Simulation summary

Crystal  Symmetry  Case  Functional  Remark  Result
the aqueous cleavage of the Ge-Ge bond of GeH3-GeH3 (a cluster model of germanium) by water  -  3 further explicit waters, in pure water, direct path with no adduct  PBE0-D3(BJ)/SMD//B3LYP-D4  this method missed its lab check; the change with temperature is unreliable; rough, as its top isn't a saddle; ωB97M-V's barriers for Ge and SiGe are far above those from measured etch rates  log10 of the Eyring rate per bond in s⁻¹ (80 °C, in pure water) -13.1; log10 of the Eyring rate per bond in s⁻¹ (160 °C, in pure water) -9.5
amorphous 1:2:1 indium-gallium-zinc oxide  -  Ga atom (bonded to 5 O; 2.93 Å from the defect) at interstitial H (charge -1; as a hydroxyl; nearest metals Ga at 2.5 Å, Ga at 2.6 Å, Ga at 2.6 Å, Ga at 2.6 Å and In at 2.6 Å)  r²SCAN  not checked against measurements; a learned potential made the glass; metals trap two of the electrons, and in HSE06 such forms are almost never as stable as charge +1; without the cell's charged background, about 0.2 eV higher per unit of positive charge; with the core hole its sign may differ  initial-state Ga 1s binding-energy shift (relative to its element's mean in the defect-free film) -0.22 eV; initial-state Ga 1s binding-energy shift (relative to the same atom without the defect) -0.02 eV
amorphous 5:1:3 indium-gallium-zinc oxide  -  O atom (bonded to 2 In and 1 Zn; to 2 In, 1 Ga and 1 Zn without the defect; 3.64 Å from the defect) at interstitial H (charge +1; as a hydroxyl; nearest metals In at 2.5 Å, In at 2.7 Å, Zn at 2.8 Å, In at 2.9 Å and In at 3.0 Å)  r²SCAN  such values missed their lab check; a learned potential made the glass  quadrupole coupling C_Q of ¹⁷O 3.07 MHz; field-gradient asymmetry η 0.89
β-gallium(III) oxide  -  Nᵢ, charge +2, spin 1/2, about C1 symmetry, nucleus: Ga with 6 O at 1.89 to 2.21 Å, 2.78 Å from the atom with the most spin  r²SCAN on HSE06 geometries  the isotropic part lacks core polarization; in a test radical the isotropic part was over 25% off the all-electron value  isotropic ⁶⁹Ga hyperfine coupling a 44.4 MHz; axial ⁶⁹Ga hyperfine coupling b (A∥ = a + 2b) 2.19 MHz
cubic CoSi₂ (cobalt disilicide)  Fm-3m  unsupported (100) film with a thickness of 1.24 nm, made, atomic layers: 9, termination: Si on both faces  RPBE on rescaled r²SCAN geometries  this method missed its lab check on elements' work functions  work function 4.70 eV
Ni at the coincidence interface of Cu(111) with Ti-terminated TiN(111)  -  most stable site, one solute atom per 0.66 nm², matched at 4:3 surface cells, rotated by 30°, TiN strained by -2.4% and -2.4%  r²SCAN  an idealized interface, with no sites tried inside the TiN  shortest Ni-Ti distance from the solute 2.35 Å; shortest Ni-Cu distance from the solute 2.40 Å; Bader charge of the Ni solute -0.40 e; Hirshfeld magnetic moment of the Ni solute 0.00 μB; Voronoi volume of the Ni solute 12.3 Å³
the gas-phase dissociative ionization e⁻ + ZrCl3(OSiH3) → ZrCl3⁺ + SiH3O + 2 e⁻  -  -  ωB97M-V//ωB97X-D3(BJ)  not checked against measurements  thermochemical threshold energy at 0 K 13.54 eV
monoclinic (P21/c) Hf0.5Zr0.5O2 with La on 3.12% of the cation sites, Y on 3.12% of the cation sites and compensating vacancies on 1.56% of the O sites  -  stress-free, one quasi-random Hf15Zr15LaYO63 cell  r²SCAN+rVV10  not checked against measurements  Hill bulk modulus 168 GPa; Hill shear modulus 92 GPa
the reaction CH3CH(CH3)NCHCHNC(CH2)CH3* → CH3CH(CH3)NCHCHN* + CH3CCH2* on Ni/Si-terminated NiSi(111)  -  -  r²SCAN+rVV10//rev-vdW-DF2  the same calculation in rev-vdW-DF2 missed its lab check  activation barrier from the adsorbed reactant 1.43 eV; energy of the transition state relative to the gas-phase reactant -3.34 eV
c-silicon  -  (V_{Si}–S_{Si}) defect complex, total magnetization (μB): 0 for q = 0, 1 for q = -1  r²SCAN  the spin is unsure; other motions may carry the capture; the carrier changes its orbital on the way; one charge would lose its carrier to a band; such barriers missed their lab check, and real ones can be far lower  Marcus capture barrier (hole capture at charge -1) 0.69 eV
interstitial O in amorphous InGaZnO4 of low density (4.75 g/cm³)  -  at a site where it rests at charge 0 as a peroxide ion, with O bonded to Zn at 1.92 Å, In at 2.20 Å, and O bonded to In at 2.14 Å, In at 2.31 Å  r²SCAN  a learned potential made the glass; not checked against measurements, and a related check on crystals missed; one site in one model; includes a lasting rearrangement of the glass  transition level above valence band (0/-2) 0.95 eV
hydroxylated (101) surface of α-cristobalite SiO₂, 4.9 OH nm⁻², all single silanols  -  reaction O-BCl2* + H2O + H2O → O-BCl(OH)* + HCl + H2O (co-reactant's ligand exchange; following O-H* + BCl3 → O-BCl2* + HCl; the grafted B is bonded to one O of the surface), 1.63 nm² simulation cell  transition-state theory on RPBE//r²SCAN+rVV10  r2SCAN+rVV10 missed its lab check on barriers; the products lie above the transition state  log10 of the rate constant of crossing the barrier in s⁻¹ (from the adsorbed state, 100 °C) 10.6; log10 of the rate constant of crossing the barrier in s⁻¹ (from the adsorbed state, 200 °C) 11.1; log10 of the rate constant of crossing the barrier in s⁻¹ (from the adsorbed state, 300 °C) 11.4; log10 of the rate constant of crossing the barrier in s⁻¹ (from the adsorbed state, 400 °C) 11.7
the gas-phase dissociative ionization e⁻ + SiMe2(NC4H8) → SiMe2⁺ + NC4H8 + 2 e⁻  -  ligand: pyrrolidino  B2GP-PLYP-D3(BJ)//ωB97X-D3(BJ)  not checked against measurements  thermochemical threshold energy at 0 K 10.59 eV
amorphous 3:2:1 indium-gallium-zinc oxide  -  O atom (bonded to 2 In and 1 Ga; 3.19 Å from the defect) at interstitial H (charge -1; as a hydroxyl; nearest metals Zn at 2.3 Å, In at 2.5 Å, Ga at 2.6 Å, In at 2.8 Å and In at 3.4 Å)  LAK on r²SCAN geometries  such values missed their lab check; a learned potential made the glass; it may ionize in a larger cell; metals trap two of the electrons, and in HSE06 such forms are almost never as stable as charge +1  quadrupole coupling C_Q of ¹⁷O 5.13 MHz
amorphous In-Ga-Zn oxide (In:Ga:Zn = 3:1:2)  -  24 Zn atoms, defect-free, quenched sample 5  LAK on r²SCAN geometries  such values missed their lab check; a learned potential made the glass  mean size of the quadrupole coupling C_Q of ⁶⁷Zn (over all) 19.8 MHz; mean size of the quadrupole coupling C_Q of ⁶⁷Zn (over the 20 bonded to 4 O) 21.3 MHz; mean size of the quadrupole coupling C_Q of ⁶⁷Zn (over the 3 bonded to 5 O) 11.6 MHz
clean Mo(110) surface  -  bis(cyclopentadienyl)dihydridomolybdenum adsorbed on a full inhibitor layer of butanethiol (bound by BuSH → C4H9S* + ½ H2; 5.9 per nm²), 1.54 nm² periodic slab model  r²SCAN+rVV10  -  shortest distance from the molecule's H to an inhibitor's H 2.19 Å; height of the precursor's Mo above the undisturbed layer's top heavy atom 4.1 Å; net Bader charge of the adsorbed molecule 0.00 e